According to r²SCAN+rVV10, InCa in Pm-3m, no. 221 has a total magnetic moment per atom of 0.00 μB per atom.
At the r²SCAN+rVV10 level, TiZr in Pm-3m, no. 221 (no spin) shows a mean atomic volume of 19.8 Å3/atom.
At the r²SCANh level, CdHgSeS in R3m, no. 160 shows an E_form of -0.54 eV atom⁻¹.
According to r²SCAN+rVV10, Cu2HgGeTe3Se in Cm has a total magnetic moment per atom of 0.00 μB per atom.
At the an optimally tuned hybrid (PBE-based) level, orthorhombic lithium gallium disulfide shows an optimally tuned α_SR of 33.5 % and a spread of the WF selected for tuning of 1.91 Å².
At the r²SCAN level, GeF2 in P212121 shows a compression modulus of 13 GPa.
At the r²SCAN+rVV10 level, the (001) surface of Ag2HgGeTeS3 in Cm shows a surface energy γ of 0.41 J/m2.
At the r²SCAN level, interstitial B in Li5As4 in C2/m shows an effective volume of one added boron atom of 14.7 Å^3 and a change in total magnetization of the cell upon insertion of one B atom of 0.00 Bohr magnetons.
According to DD-r²SCANH with spin-orbit coupling, Ag3CsSe2 in C2/m, no. 12 has a DD-r²SCANH E_g(min. direct) − E_g(fundamental) of 0.00 eV.
According to r²SCAN+rVV10, the (12-32) surface of Ru3FeCe2 in R-3m, no. 166 has a surface energy γ of 1.95 J/m2.
According to r²SCAN+rVV10, Mg2TeS in I-42d has a shear elastic modulus of 16 GPa and a Young's modulus (Y) of 44 GPa.
At the r²SCAN level, neutral v_Ba in BaSr2P2O8 in R-3m, no. 166 shows a vacancy-induced Δμ_tot of 2 Bohr magnetons.
According to r²SCAN, Hg3LaCa2 in Cmmm, no. 65 has a mean atomic volume of 27.7 Å3/atom.
At the HSE06 level, sodium lanthanum titanate in R3, no. 146 shows a calculated direct band gap of 4.00 eV, a calculated E_g (with SOC) of 3.89 eV, a volumetric mass density of 5.12 g cm⁻³ and a ΔE vs. competing phases of 26 meV atom⁻¹.
At the r²SCAN level, the (010) surface of AlZn2O2N in Pca21, no. 29 shows a surface energy γ of 1.16 J/m2.
At the r²SCAN+D4 level, HgAs2 in P-3m1, no. 164 shows a volumetric mass density of 7.09 g cm⁻³ and a ΔE vs. competing phases of 24 meV atom⁻¹.
According to PBEsol, Bi5GaCd2 in Cm, no. 8 has a calculated bandgap of 0.00 eV.
At the r²SCAN+rVV10 level, IrIn36Te18Se17 in P3m1, no. 156 shows a mean atomic volume of 31.5 Å3/atom.
At the r²SCAN level, TiSr4N4 in P-1, no. 2 shows a compression modulus of 79 GPa.
According to r²SCAN, the (11-23) surface of Al3Co14Pr2 in R-3m, no. 166 has a surface energy γ of 1.70 J/m2.
At the r²SCAN level, Zr3GaN2 in P63/mmc, no. 194 shows a compression modulus of 181 GPa.
At the RPBE level, the (211) surface of Fe5Co3 in Im-3m shows a surface energy γ of 2.35 J/m2.
According to r²SCAN, CdPd3 in I4/mmm, no. 139 has a calculated bandgap of 0.00 eV.
At the DD-r²SCANH with spin-orbit coupling level, Hf7Ba2O16 in R-3, no. 148 shows a calculated bandgap of 6.58 eV.
At the r²SCAN level, Ti2ScN3 in C2/m, no. 12 shows a total magnetic moment per atom of 0.00 μB per atom.
According to HSE06, HgCu2GeSe2S2 in C2, no. 5 has a total magnetic moment per atom of 0.00 μB per atom.
At the HSE06 level, silver plumbite in C2/c, no. 15 shows a calculated direct band gap of 2.51 eV and a calculated E_g (with SOC) of 2.06 eV.
According to r²SCAN, OsTi5 in Cmmm, no. 65 has a total magnetic moment per atom of 0.00 μB per atom.
According to r²SCAN, the (013) surface of ZrLa2O5 in Pnma, no. 62 has a surface energy γ of 0.96 J/m2.
According to r²SCAN+rVV10, the (0001) surface of In2Te in P-3m1 has a WF of 5.28 eV.
According to r²SCAN, Ag2PtY3 in P4/mmm, no. 123 has a mean atomic volume of 22.9 Å3/atom.
At the r²SCAN level, Pt8U in I4/mmm, no. 139 shows a mean atomic volume of 16.3 Å3/atom.